Computed values

crystal	system	functional	remark	result
amorphous Ga2O3	O atom (neighbours Ga at 1.87 Å (which has 4 O), Ga at 1.88 Å (5 O), Ga at 1.89 Å (4 O); 2.4 Å from the defect) at an O vacancy (charge 0; the missing O was bonded to 4 Ga; nearest metals Ga at 1.5 Å, Ga at 1.8 Å, Ga at 2.3 Å, Ga at 2.3 Å and Ga at 3.4 Å), 1 eV broadening, energy scale calibrated to ZnO's measured peak	r2SCAN with half a core hole	not checked against measurements; a learned potential made the glass	O K-edge absorption intensity at the top of peak 1 of 3 (as a cross section) 1.17 Mb; absolute height of the 2nd of 3 peaks in the oxygen K-edge absorption spectrum 0.81 Mb; σ_abs at the 3rd of 3 O K-edge peaks 0.65 Mb
amorphous 1:1:2 indium-gallium-zinc oxide	O atom (neighbours Ga at 1.89 Å (which has 4 O), Zn at 1.97 Å (4 O), Zn at 2.01 Å (4 O), Zn at 2.04 Å (4 O); 2.21 Å from the defect) at an O vacancy (charge +2; the missing O was bonded to 2 Ga and 1 Zn; nearest metals Ga at 1.7 Å, Zn at 1.9 Å, Ga at 1.9 Å, Zn at 3.3 Å and In at 3.3 Å), spectrum broadened by 1 eV, photon energies calibrated using the experimental ZnO peak	r2SCAN with a full core hole	not checked against measurements; a learned potential made the glass; the structure isn't a minimum in HSE06; includes a lasting rearrangement of the glass	O K-edge absorption intensity at the top of peak 1 of 2 (as a cross section) 1.47 Mb; absolute height of the 2nd of 2 peaks in the oxygen K-edge absorption spectrum 0.38 Mb
amorphous InGaZnO4 of low density (5.53 g/cm³)	O atom (neighbours Ga at 1.82 Å (which has 4 O), Ga at 1.86 Å (5 O), Zn at 2.07 Å (5 O)), defect-free, quenched sample 2, 1 eV broadening, energy scale calibrated to ZnO's measured peak	r2SCAN with half a core hole	not checked against measurements; a learned potential made the glass	O K-edge absorption intensity at the top of peak 1 of 2 (as a cross section) 1.17 Mb; absolute height of the 2nd of 2 peaks in the oxygen K-edge absorption spectrum 0.61 Mb
amorphous 3:1:1 indium-gallium-zinc oxide	O atom (neighbours In at 2.13 Å (which has 6 O), Ga at 2.13 Å (5 O), In at 2.16 Å (6 O), In at 2.17 Å (6 O)), melt-quench model no. 1, without defects, 1 eV smearing, energy calibration from the experimental ZnO peak position	r2SCAN with a full core hole	not checked against measurements; a learned potential made the glass	O K-edge absorption intensity at the top of peak 1 of 3 (as a cross section) 0.98 Mb; absolute height of the 2nd of 3 peaks in the oxygen K-edge absorption spectrum 0.83 Mb; σ_abs at the 3rd of 3 O K-edge peaks 0.68 Mb
amorphous In2O3 (a-In2O3)	O atom (neighbours In at 2.07 Å (which has 5 O), In at 2.08 Å (6 O), In at 2.14 Å (6 O)), melt-quench model no. 2, without defects, 1 eV smearing, energy calibration from the experimental ZnO peak position	r2SCAN with a full core hole	not checked against measurements; a learned potential made the glass	O K-edge absorption intensity at the top of peak 1 of 2 (as a cross section) 0.81 Mb; absolute height of the 2nd of 2 peaks in the oxygen K-edge absorption spectrum 0.95 Mb
amorphous 1:3:2 indium-gallium-zinc oxide	O atom (neighbours Ga at 1.85 Å (which has 4 O), Zn at 1.90 Å (4 O), Ga at 2.09 Å (5 O); 3.48 Å from the defect) at an O vacancy (charge +2; the missing O was bonded to 3 Ga; nearest metals Ga at 1.7 Å, Ga at 1.9 Å, Zn at 3.1 Å, Zn at 3.3 Å and Ga at 3.4 Å), spectrum broadened by 1 eV, photon energies calibrated using the experimental ZnO peak	r2SCAN with a full core hole	not checked against measurements; a learned potential made the glass; includes a lasting rearrangement of the glass	O K-edge absorption intensity at the top of peak 1 of 3 (as a cross section) 1.02 Mb; absolute height of the 2nd of 3 peaks in the oxygen K-edge absorption spectrum 1.03 Mb; σ_abs at the 3rd of 3 O K-edge peaks 0.41 Mb
amorphous 2:1:2 indium-gallium-zinc oxide	O atom (neighbours Ga at 1.87 Å (which has 4 O), Ga at 1.88 Å (4 O), Zn at 2.16 Å (5 O); 1.51 Å from the defect) at an O vacancy (charge +2; the missing O was bonded to 2 In, 1 Ga and 1 Zn; nearest metals Zn at 1.9 Å, Ga at 2.0 Å, In at 2.4 Å, In at 2.6 Å and Ga at 3.3 Å), spectrum broadened by 1 eV, photon energies calibrated using the experimental ZnO peak	r2SCAN with half a core hole	not checked against measurements; a learned potential made the glass	O K-edge absorption intensity at the top of peak 1 of 3 (as a cross section) 1.43 Mb; absolute height of the 2nd of 3 peaks in the oxygen K-edge absorption spectrum 0.67 Mb; σ_abs at the 3rd of 3 O K-edge peaks 0.73 Mb
amorphous InGaO_x (In/Ga = 3/1)	O atom (neighbours In at 2.01 Å (which has 4 O), In at 2.08 Å (6 O), In at 2.11 Å (5 O)), melt-quench model no. 2, without defects, 1 eV smearing, energy calibration from the experimental ZnO peak position	LAK with a full core hole on r2SCAN geometries	not checked against measurements; a learned potential made the glass	O K-edge absorption intensity at the top of peak 1 of 5 (as a cross section) 0.97 Mb; absolute height of the 2nd of 5 peaks in the oxygen K-edge absorption spectrum 0.59 Mb; σ_abs at the 3rd of 5 O K-edge peaks 0.52 Mb; O K-edge absorption cross section at the 4th of 5 peaks 0.47 Mb; O K-edge absorption cross section at the 5th of 5 peaks 0.44 Mb
amorphous In-Ga-Zn oxide (In:Ga:Zn = 1:1:4)	O atom (neighbours Ga at 1.82 Å (which has 4 O), Zn at 1.88 Å (4 O), In at 2.21 Å (6 O)), defect-free, quenched sample 2, 1 eV broadening, energy scale calibrated to ZnO's measured peak	r2SCAN with half a core hole	not checked against measurements; a learned potential made the glass	O K-edge absorption intensity at the top of peak 1 of 3 (as a cross section) 1.11 Mb; absolute height of the 2nd of 3 peaks in the oxygen K-edge absorption spectrum 1.21 Mb; σ_abs at the 3rd of 3 O K-edge peaks 0.50 Mb
amorphous InZnO_x (In/Zn = 1/1)	O atom (neighbours Zn at 1.85 Å (which has 3 O), In at 2.09 Å (5 O), Zn at 2.10 Å (4 O), Zn at 2.22 Å (4 O); 2.76 Å from the defect) at an O vacancy (charge 0; the missing O was bonded to 2 In and 3 Zn; nearest metals Zn at 1.7 Å, In at 2.0 Å, Zn at 2.2 Å, Zn at 2.6 Å and In at 2.6 Å), spectrum broadened by 1 eV, photon energies calibrated using the experimental ZnO peak	LAK with a full core hole on r2SCAN geometries	not checked against measurements; a learned potential made the glass	O K-edge absorption intensity at the top of peak 1 of 3 (as a cross section) 0.96 Mb; absolute height of the 2nd of 3 peaks in the oxygen K-edge absorption spectrum 0.72 Mb; σ_abs at the 3rd of 3 O K-edge peaks 0.41 Mb
amorphous In-Ga oxide (In:Ga = 1:1)	O atom (neighbours In at 2.06 Å (which has 5 O), In at 2.08 Å (6 O), In at 2.14 Å (6 O)), defect-free, quenched sample 4, 1 eV broadening, energy scale calibrated to ZnO's measured peak	LAK with a full core hole on r2SCAN geometries	not checked against measurements; a learned potential made the glass	O K-edge absorption intensity at the top of peak 1 of 4 (as a cross section) 1.13 Mb; absolute height of the 2nd of 4 peaks in the oxygen K-edge absorption spectrum 0.76 Mb; σ_abs at the 3rd of 4 O K-edge peaks 0.73 Mb; O K-edge absorption cross section at the 4th of 4 peaks 0.40 Mb
amorphous In-Ga-Zn oxide (In:Ga:Zn = 4:2:3)	O atom (neighbours Ga at 1.88 Å (which has 5 O), Zn at 1.93 Å (4 O), In at 2.11 Å (6 O)), defect-free, quenched sample 3, 1 eV broadening, energy scale calibrated to ZnO's measured peak	r2SCAN with half a core hole	not checked against measurements; a learned potential made the glass	O K-edge absorption intensity at the top of peak 1 of 3 (as a cross section) 0.89 Mb; absolute height of the 2nd of 3 peaks in the oxygen K-edge absorption spectrum 0.86 Mb; σ_abs at the 3rd of 3 O K-edge peaks 0.70 Mb